Relaxed structures from a DFT study of randomly placed Cl atoms on Al sites in Ru2Al3 (I4/mmm); 6.0 per 100 lattice sites, or 10% of the Al sites

They can include metastable forms, forms that only their symmetry keeps from distorting, and reference structures, such as a clean host or a free molecule. Many lattices were held, and may come from another functional. Learned potentials proposed many of the starting structures, and made any amorphous part.

A periodic cell (108 Al, 12 Cl and 80 Ru atoms), relaxed in PBEsol with the lattice free:
200
Lattice="12.3148 -6.144 -0.0096 -6.1731 -12.319 0.019 0.0176 0.0132 -14.4402" pbc="T T T"
Al 0.057 -15.361 -14.406
Al 9.226 -9.229 -14.437
Al 9.24 -6.107 -14.443
Al -0.022 -3.089 -14.397
Ru 4.613 -10.722 -13.035
Ru 4.57 -7.636 -13.009
Ru 4.641 -4.703 -12.994
Ru 4.649 -16.881 -12.934
Ru -1.531 -13.757 -12.865
Ru 1.55 -13.813 -12.917
Ru 4.626 -13.792 -12.909
Ru 7.723 -13.838 -12.925
Ru -4.551 -10.799 -12.882
Ru -1.52 -10.752 -12.86
Ru 7.686 -10.751 -12.885
Ru 1.501 -10.705 -12.878
Ru -1.474 -7.748 -12.885
Ru 1.549 -7.686 -12.861
Ru 7.708 -7.663 -12.915
Ru 10.803 -7.665 -12.913
Ru 1.573 -4.71 -12.855
Ru -1.532 -4.626 -12.909
Ru 7.716 -4.575 -12.917
Ru 1.561 -1.449 -12.89
Cl -3.082 -12.292 -11.883
Cl 0.018 -9.223 -11.93
Cl 3.153 -6.187 -11.845
Al 6.18 -15.367 -11.667
Al 3.101 -15.347 -11.681
Al 6.125 -12.275 -11.669
Al 6.129 -9.168 -11.694
Al 9.259 -9.198 -11.684
Al 6.224 -6.133 -11.652
Al 9.299 -6.089 -11.69
Al 3.114 -3.079 -11.711
Al 6.156 -3.067 -11.671
Al 0.04 -3.046 -11.664
Al 6.107 -18.419 -11.624
Al 0.075 -12.371 -11.598
Al 3.093 -12.262 -11.65
Al 3.174 -9.273 -11.6
Al -3.138 -9.173 -11.587
Al -3.062 -6.172 -11.637
Al -0.056 -6.092 -11.607
Al 7.725 -10.773 -10.125
Al 10.801 -7.655 -10.091
Al 7.812 -7.619 -10.093
Al 7.797 -4.562 -10.077
Al -1.519 -4.512 -10.058
Al 4.636 -16.855 -10.016
Al 1.573 -13.872 -10.013
Al 4.63 -13.873 -10.032
Al -1.567 -13.795 -10.026
Al 7.648 -13.819 -10.035
Al -4.622 -10.781 -9.987
Al -1.542 -10.8 -9.982
Al 1.439 -10.749 -10.018
Al -1.511 -7.707 -10.023
Al 1.436 -7.724 -10.005
Al 1.506 -4.598 -10.048
Al 1.559 -1.513 -10.044
Cl 4.587 -10.775 -9.76
Cl 4.629 -4.631 -9.813
Cl 4.666 -7.782 -9.601
Ru 9.239 -12.289 -8.853
Ru -6.142 -12.285 -8.758
Ru 0.005 -12.346 -8.76
Ru 6.113 -12.258 -8.806
Ru 3.091 -12.245 -8.766
Ru 2.895 -9.225 -8.757
Ru 9.244 -9.191 -8.831
Ru 0.008 -6.108 -8.78
Ru 6.245 -6.074 -8.779
Ru 9.289 -6.082 -8.777
Ru 3.122 -3.108 -8.808
Ru 6.13 -3.121 -8.81
Ru 0.053 -3.025 -8.802
Ru 6.177 -15.352 -8.732
Ru 3.085 -15.342 -8.724
Ru -3.066 -9.228 -8.744
Ru 6.387 -9.143 -8.694
Ru -3.092 -12.339 -8.639
Ru -0.054 -9.257 -8.557
Ru 3.004 -6.078 -8.631
Al 10.822 -7.667 -7.402
Al 7.795 -7.462 -7.266
Al 4.629 -16.889 -7.225
Al -1.533 -13.884 -7.198
Al 1.528 -13.855 -7.208
Al 4.616 -13.846 -7.19
Al 7.591 -13.784 -7.206
Al -1.546 -11.005 -7.18
Al -4.663 -10.791 -7.193
Al 1.526 -10.823 -7.17
Cl 7.832 -10.222 -7.227
Cl -1.595 -8.338 -7.171
Al 1.507 -7.673 -7.197
Cl -1.617 -5.394 -7.213
Al 7.742 -4.56 -7.229
Al 1.517 -4.511 -7.216
Al 1.535 -1.539 -7.238
Al 4.611 -10.88 -7.077
Al 4.614 -4.535 -7.119
Cl 4.612 -7.691 -6.768
Ru 3.071 -15.39 -5.699
Ru 6.162 -15.399 -5.684
Ru -0.002 -12.33 -5.679
Ru 3.056 -12.314 -5.668
Ru -3.079 -9.232 -5.672
Ru 3.113 -9.196 -5.674
Ru 6.133 -6.182 -5.701
Ru 9.268 -6.156 -5.672
Ru 12.25 -6.169 -5.679
Ru 0.028 -6.117 -5.658
Ru 3.066 -3.075 -5.67
Ru 6.171 -3.083 -5.701
Ru -0.03 -3.002 -5.655
Ru -3.122 -12.326 -5.647
Ru 6.128 -12.328 -5.619
Ru -0.022 -9.221 -5.621
Ru 6.129 -9.204 -5.622
Ru 9.19 -9.145 -5.638
Ru -3.076 -6.165 -5.572
Ru 3.094 -6.184 -5.649
Cl 10.748 -7.7 -4.685
Al 4.605 -16.848 -4.38
Al 1.544 -13.864 -4.41
Al 4.609 -13.86 -4.401
Al 7.667 -13.871 -4.378
Al -1.525 -13.842 -4.427
Al -4.675 -10.796 -4.386
Al -1.552 -10.821 -4.386
Al 1.542 -10.795 -4.392
Al 7.679 -10.813 -4.351
Al 1.519 -7.702 -4.364
Al -1.539 -4.603 -4.353
Al 1.489 -4.583 -4.431
Al 4.658 -4.601 -4.403
Al 7.726 -4.601 -4.419
Al 1.536 -1.517 -4.421
Al 4.598 -10.803 -4.335
Al -1.553 -7.67 -4.315
Al 7.665 -7.644 -4.344
Al 4.635 -7.684 -4.208
Al 3.086 -3.071 -2.974
Al 0.021 -15.379 -2.796
Al 3.06 -15.371 -2.759
Al 6.143 -15.379 -2.758
Al -3.106 -12.306 -2.823
Al 0.005 -12.329 -2.792
Al 3.063 -12.336 -2.777
Al 6.138 -12.338 -2.776
Al 9.208 -12.312 -2.781
Al -3.113 -9.263 -2.777
Al -0.005 -9.259 -2.825
Al 6.176 -9.258 -2.768
Al 3.058 -9.248 -2.773
Al 9.237 -9.209 -2.77
Al 0.009 -6.132 -2.773
Al 3.053 -6.115 -2.832
Al 6.185 -6.094 -2.759
Al 9.265 -6.128 -2.779
Al 12.275 -6.149 -2.788
Al -0.042 -3.035 -2.787
Ru 4.626 -7.664 -1.572
Ru 7.72 -7.676 -1.552
Ru 4.602 -16.928 -1.509
Ru -1.589 -13.885 -1.494
Ru 7.692 -13.859 -1.512
Ru 1.51 -13.843 -1.506
Ru 4.6 -13.847 -1.496
Ru -4.641 -10.8 -1.506
Ru -1.546 -10.79 -1.542
Ru 1.529 -10.769 -1.516
Ru 4.606 -10.764 -1.548
Ru 7.698 -10.771 -1.526
Ru -1.544 -7.702 -1.543
Ru 1.532 -7.675 -1.549
Ru -1.533 -4.603 -1.54
Ru 1.565 -4.561 -1.498
Ru 4.585 -4.555 -1.524
Ru 7.695 -4.592 -1.519
Ru 1.561 -1.585 -1.517
Ru 10.779 -7.682 -1.421
Cl 3.066 -3.04 -0.423
Al -0.003 -9.23 -0.155
Al -3.08 -12.257 -0.106
Al 3.065 -6.195 -0.127
Al 6.124 -18.438 0.001
Al 3.069 -15.373 0.006
Al 6.147 -15.369 -0.004
Al 0.019 -12.316 -0.021
Al 3.055 -12.317 -0.013
Al 6.171 -12.31 -0.012
Al 9.222 -12.291 -0.012
Al -3.105 -9.227 -0.026
Al 3.073 -9.231 -0.049
Al 6.183 -9.215 -0.031
Al 6.213 -6.161 -0.027
Al -0.038 -6.146 -0.026

A periodic cell (108 Al, 12 Cl and 80 Ru atoms), relaxed in PBEsol with the lattice free:
200
Lattice="-12.296 0.005 0.0005 -0.0003 0.0014 14.479 -0.0063 15.3618 0.0017" pbc="T T T"
Al -6.11 0.078 0.017
Al -0.053 0.089 0.028
Al -6.143 3.057 0.041
Al -9.194 5.931 0.042
Al -0.032 9.303 0.024
Al -9.201 11.993 0.037
Al -6.126 12.255 0.017
Al -3.098 12.311 0.013
Cl -9.277 14.748 0.022
Al -3.084 15.35 0.031
Al -3.057 3.092 0.148
Al -0.007 3.053 0.074
Al -9.217 2.98 0.167
Al -12.292 6.12 0.18
Al -0.038 12.259 0.166
Ru -4.6 1.553 1.535
Ru -1.559 1.552 1.543
Ru -7.665 4.607 1.544
Ru -10.742 7.716 1.524
Ru -7.72 7.711 1.499
Ru -4.64 7.678 1.487
Ru -1.53 7.689 1.498
Ru -10.773 13.84 1.54
Ru -4.627 13.814 1.512
Ru -1.549 13.815 1.527
Ru -10.813 1.559 1.592
Ru -7.642 1.557 1.599
Ru -10.777 4.61 1.569
Ru -4.573 4.69 1.611
Ru -1.581 4.686 1.64
Ru -4.56 10.696 1.582
Ru -1.609 10.691 1.586
Ru -10.824 10.765 1.591
Ru -7.627 10.76 1.585
Ru -7.716 13.84 1.554
Cl -3.089 6.196 2.615
Cl -3.094 9.293 2.697
Al -9.249 0.05 2.82
Al -9.236 3.08 2.841
Al -6.113 3.094 2.803
Al -0.031 3.074 2.844
Al -9.22 6.129 2.831
Al -6.223 6.189 2.843
Al -9.233 12.257 2.827
Al -6.129 12.278 2.819
Al -3.089 12.365 2.849
Al -6.121 15.334 2.776
Al -3.086 15.345 2.814
Al -0.038 15.346 2.818
Al -3.078 3.016 2.888
Al -12.237 6.192 2.9
Al -12.271 9.203 2.872
Al -6.191 9.193 2.856
Al -9.216 9.302 2.858
Al -0.038 12.277 2.87
Al -7.651 1.532 4.251
Al -10.805 1.54 4.41
Al -4.618 1.509 4.421
Al -1.536 1.513 4.44
Al -10.761 4.607 4.441
Al -7.688 4.612 4.429
Al -1.555 4.643 4.424
Al -4.607 4.655 4.404
Al -10.772 13.83 4.427
Al -7.696 13.816 4.384
Al -10.725 7.707 4.478
Al -7.72 7.703 4.482
Al -4.601 7.686 4.513
Al -1.569 7.69 4.516
Al -1.562 10.745 4.474
Al -10.778 10.775 4.451
Al -7.671 10.779 4.455
Al -4.617 10.753 4.47
Al -4.637 13.835 4.459
Al -1.547 13.833 4.453
Ru -3.095 3.084 5.635
Ru -9.196 0.047 5.71
Ru -6.19 0.042 5.731
Ru -9.195 3.034 5.693
Ru -6.181 3.038 5.719
Ru -0.003 3.077 5.703
Ru -9.222 6.14 5.714
Ru -6.158 6.146 5.695
Ru -12.294 6.162 5.687
Ru -9.227 9.241 5.719
Ru -6.144 9.222 5.715
Ru -0.014 9.223 5.712
Ru -9.237 12.314 5.702
Ru -6.155 12.31 5.719
Ru -3.089 12.274 5.7
Ru -0.011 12.299 5.693
Ru -12.3 15.364 5.709
Ru -3.097 15.357 5.705
Ru -3.082 6.162 5.823
Ru -3.087 9.219 5.835
Cl -7.729 1.566 6.824
Al -4.645 4.606 7.078
Al -1.537 4.593 7.13
Al -7.708 13.787 7.112
Al -10.844 1.529 7.241
Al -4.577 1.529 7.229
Al -1.526 1.512 7.192
Al -10.768 4.631 7.201
Al -7.678 4.685 7.242
Al -10.756 7.698 7.232
Al -7.692 7.693 7.243
Al -10.748 10.751 7.222
Al -7.7 10.751 7.225
Al -4.632 10.785 7.244
Al -1.538 10.759 7.235
Al -10.774 13.846 7.209
Al -4.589 13.814 7.219
Al -1.559 13.839 7.214
Al -4.63 7.686 7.265
Al -1.517 7.71 7.251
Ru -9.242 3.083 8.629
Ru -3.101 3.084 8.579
Ru -12.292 12.3 8.648
Ru -3.074 0.003 8.736
Ru -0.072 6.078 8.701
Ru -6.146 9.231 8.746
Ru -0.005 0.002 8.767
Ru -6.044 3.145 8.833
Ru -0.08 3.118 8.819
Ru -6.098 6.109 8.823
Ru -9.213 6.157 8.792
Ru -3.09 6.164 8.79
Ru -12.292 9.224 8.797
Ru -9.231 9.235 8.774
Ru -3.074 9.239 8.783
Ru -9.204 12.34 8.799
Ru -6.191 12.329 8.789
Ru -3.075 12.304 8.762
Ru -9.246 15.313 8.825
Ru -6.147 15.304 8.787
Cl -7.685 13.847 9.741
Cl -4.534 4.611 9.774
Al -4.584 1.463 10.019
Al -1.601 1.502 9.978
Al -10.736 1.565 9.99
Al -7.682 1.61 9.974
Al -10.662 4.572 10.013
Al -7.747 4.57 10.025
Al -10.78 7.661 9.988
Al -7.652 7.719 10.028
Al -1.549 7.729 10.038
Al -10.765 10.813 10.012
Al -4.628 10.773 10.028
Al -1.536 10.8 10.011
Al -10.851 13.812 10.048
Al -4.576 13.837 10.039
Al -1.524 13.814 10.005
Cl -1.385 4.672 10.06
Al -4.625 7.771 10.056
Al -7.67 10.704 10.052
Al -0.028 0.096 11.647
Al -0.011 3.029 11.611
Al -6.114 3.095 11.621
Al -9.15 6.185 11.621
Al -3.13 6.214 11.646
Al -12.289 9.248 11.607
Al -9.259 9.289 11.628
Al -3.071 9.266 11.644
Al -9.207 15.34 11.623
Al -6.13 6.106 11.66
Al -6.132 9.239 11.685
Al -9.137 12.319 11.655
Al -6.161 12.315 11.673
Al -3.129 12.309 11.656
Al -3.052 15.292 11.683
Al -6.168 15.353 11.673
Cl -3.142 3.041 11.817
Cl -12.297 12.323 11.927
Cl -9.216 3.026 11.956
Cl -12.243 6.184 11.979
Ru -10.78 1.6 12.914
Ru -7.654 1.588 12.883
Ru -4.559 1.599 12.906
Ru -1.593 1.638 12.921
Ru -10.768 4.603 12.92
Ru -7.693 4.568 12.921
Ru -4.631 7.686 12.932
Ru -1.492 7.686 12.916
Ru -10.845 10.843 12.898
Ru -7.653 10.778 12.898
Ru -1.514 10.815 12.925
Ru -10.799 13.841 12.937
Ru -1.495 13.813 12.949
Ru -4.521 4.582 13.049
Ru -10.762 7.652 12.958
Ru -7.702 7.698 12.958
Ru -4.593 10.774 12.957
Ru -4.63 13.848 12.952
Ru -1.464 4.71 13.11
Ru -7.672 13.864 13.093
Al -3.089 6.21 14.397
Al -3.078 9.238 14.368
Al -6.15 6.122 14.478
Cl -9.238 8.646 14.467
Al -6.126 9.295 14.473

A periodic cell (108 Al, 12 Cl and 80 Ru atoms), relaxed in PBEsol with the lattice free:
200
Lattice="12.2704 -6.1393 -0.0027 -6.1382 -12.2843 0.005 0.0042 -3.0673 -14.5008" pbc="T T T"
Al 3.086 -18.43 -14.487
Al 6.121 -18.395 -14.489
Al 3.114 -15.28 -14.489
Al 6.044 -15.349 -14.482
Al -3.09 -12.341 -14.456
Al 3.072 -12.287 -14.463
Al 6.143 -12.277 -14.481
Al 9.221 -12.216 -14.467
Al 0.09 -9.202 -14.468
Al 3.062 -9.196 -14.479
Al 6.135 -9.223 -14.465
Al 0.013 -3.105 -14.498
Al 0.002 -12.368 -14.337
Al 9.202 -9.234 -14.349
Ru 4.63 -19.969 -13.072
Ru -1.616 -16.809 -13.131
Ru 1.531 -16.86 -12.952
Ru 4.615 -13.787 -12.974
Ru 7.679 -13.821 -12.954
Ru 7.679 -10.757 -12.964
Ru 10.775 -10.758 -12.961
Ru 1.518 -10.748 -12.969
Ru -1.53 -7.692 -12.953
Ru 1.53 -7.654 -12.979
Ru 4.603 -7.655 -12.955
Ru 4.597 -16.906 -12.941
Ru 7.66 -16.893 -12.934
Ru -4.567 -13.874 -12.855
Ru -1.59 -13.845 -12.866
Ru 1.554 -13.797 -12.916
Ru -1.537 -10.752 -12.931
Ru 4.597 -10.737 -12.943
Ru 7.693 -7.684 -12.944
Ru 1.592 -4.566 -12.924
Cl -3.059 -9.188 -12.124
Cl -3.051 -15.411 -11.927
Al 3.108 -18.476 -11.702
Al 6.119 -18.452 -11.683
Al 3.091 -15.304 -11.7
Al 6.059 -15.3 -11.701
Al 3.066 -12.266 -11.684
Al 6.141 -12.281 -11.667
Al 9.201 -12.239 -11.669
Al 0.071 -9.203 -11.651
Al 3.042 -9.22 -11.701
Al 6.143 -9.242 -11.707
Al 9.24 -9.213 -11.659
Al 0.009 -6.173 -11.685
Al 3.073 -6.193 -11.672
Al 6.107 -6.11 -11.717
Al -0.087 -3.05 -11.668
Al 0.06 -15.301 -11.616
Al -3.051 -12.272 -11.644
Al 0.008 -12.267 -11.628
Al 7.695 -16.788 -10.272
Al 1.638 -16.889 -10.099
Al 4.573 -16.827 -10.097
Al -4.523 -13.879 -10.081
Al 7.687 -13.825 -10.07
Al 10.755 -10.813 -10.055
Al -1.552 -10.694 -10.064
Al 4.598 -10.742 -10.054
Al 4.613 -7.757 -10.107
Al -1.57 -7.706 -10.07
Al 7.613 -7.679 -10.11
Al 1.467 -4.579 -10.071
Al -1.55 -13.783 -10.03
Al 1.564 -13.783 -10.04
Al 4.584 -13.779 -10.031
Al 1.547 -10.747 -10.03
Al 7.67 -10.745 -10.045
Al 1.541 -7.664 -10.041
Cl 10.767 -7.656 -9.771
Cl 4.606 -4.692 -9.83
Ru 6.157 -6.096 -8.857
Ru 3.108 -18.47 -8.82
Ru 6.149 -18.408 -8.804
Ru -0.006 -15.398 -8.809
Ru 3.064 -15.35 -8.761
Ru 6.162 -15.393 -8.761
Ru -0.021 -12.28 -8.771
Ru 3.063 -12.262 -8.753
Ru 6.137 -12.285 -8.777
Ru 9.212 -12.302 -8.792
Ru -3.131 -12.225 -8.784
Ru -0.026 -9.199 -8.819
Ru 3.062 -9.19 -8.762
Ru 6.161 -9.2 -8.773
Ru 9.259 -9.174 -8.809
Ru 0.011 -6.139 -8.773
Ru 3.08 -6.085 -8.844
Ru -0.016 -3.017 -8.785
Ru -3.091 -15.369 -8.608
Ru -3.128 -9.255 -8.618
Cl 7.621 -16.905 -7.71
Al 4.611 -7.658 -7.385
Al 4.603 -10.746 -7.263
Al 7.685 -10.75 -7.26
Al 1.528 -7.658 -7.265
Al 7.665 -7.689 -7.26
Al -1.52 -7.642 -7.257
Al 1.591 -16.921 -7.232
Al 4.525 -16.852 -7.227
Al -4.611 -13.856 -7.185
Al 1.548 -13.772 -7.232
Al 4.572 -13.793 -7.243
Al 7.654 -13.723 -7.238
Al -1.535 -13.611 -7.221
Al 1.539 -10.753 -7.248
Al -1.462 -10.739 -7.232
Al 1.47 -4.663 -7.214
Al -1.535 -4.639 -7.242
Al 10.748 -7.717 -7.106
Cl 4.639 -4.029 -7.148
Ru 0.015 -9.204 -5.828
Ru 9.217 -6.16 -5.813
Ru 6.118 -18.428 -5.661
Ru 0.003 -15.396 -5.667
Ru 6.108 -15.357 -5.699
Ru 3.05 -15.349 -5.691
Ru -3.089 -12.275 -5.662
Ru -0.01 -12.268 -5.671
Ru 3.06 -12.256 -5.708
Ru 6.116 -12.271 -5.745
Ru 9.206 -12.291 -5.716
Ru -3.074 -9.213 -5.66
Ru 3.093 -9.164 -5.689
Ru 6.103 -9.17 -5.712
Ru 9.196 -9.211 -5.715
Ru 0.013 -6.154 -5.706
Ru 3.072 -6.197 -5.654
Ru 0.018 -3.07 -5.7
Ru 3.093 -3.107 -5.674
Ru 6.17 -6.19 -5.647
Cl -4.62 -10.729 -4.875
Cl 4.609 -7.664 -4.737
Al 7.614 -13.755 -4.462
Al 7.619 -10.739 -4.489
Al -1.5 -7.716 -4.463
Al -1.512 -4.598 -4.505
Al 1.577 -16.935 -4.412
Al 4.513 -16.907 -4.412
Al -4.603 -13.882 -4.382
Al -1.548 -13.783 -4.381
Al 1.549 -13.787 -4.447
Al 4.604 -13.8 -4.439
Al 4.612 -10.792 -4.433
Al -1.46 -10.684 -4.413
Al 1.549 -10.699 -4.434
Al 1.465 -7.703 -4.421
Al 7.744 -7.675 -4.423
Al 10.734 -7.67 -4.395
Al 1.543 -4.625 -4.414
Al 4.595 -4.629 -4.346
Al 9.211 -12.273 -3.016
Al 0.023 -12.253 -2.85
Al -3.133 -12.198 -2.862
Al -3.206 -9.248 -2.871
Al 6.223 -18.366 -2.847
Al 0.039 -15.383 -2.819
Al 6.131 -15.375 -2.827
Al 3.065 -15.292 -2.827
Al 3.078 -12.265 -2.801
Al 6.117 -12.28 -2.784
Al 9.207 -9.29 -2.839
Al 3.146 -9.186 -2.814
Al 6.128 -9.199 -2.798
Al 3.051 -6.193 -2.788
Al 6.083 -6.2 -2.815
Al -0.003 -6.085 -2.832
Al -0.013 -3.093 -2.802
Al 3.066 -3.086 -2.79
Cl -0.016 -9.192 -2.491
Cl 9.218 -6.16 -2.508
Ru 4.567 -16.935 -1.582
Ru -1.527 -13.777 -1.595
Ru -1.577 -10.657 -1.594
Ru 1.541 -10.682 -1.572
Ru 7.696 -7.671 -1.555
Ru 10.72 -7.666 -1.561
Ru 7.713 -4.658 -1.554
Ru 4.615 -4.629 -1.563
Ru 1.532 -1.524 -1.559
Ru 1.532 -13.799 -1.51
Ru 4.6 -13.836 -1.52
Ru 7.701 -13.78 -1.496
Ru 7.716 -10.786 -1.49
Ru 4.621 -10.724 -1.53
Ru -1.567 -7.659 -1.532
Ru 1.5 -7.708 -1.54
Ru -1.572 -4.653 -1.492
Ru 1.526 -4.613 -1.532
Ru -4.652 -10.713 -1.401
Ru 4.602 -7.68 -1.414
Cl 9.216 -12.304 -0.461
Al -3.106 -12.234 -0.145
Cl 0.023 -12.909 -0.001
Al 6.142 -3.288 -0.008
Al 0.022 -3.064 -0.003
Al 3.05 -3.124 -0.027
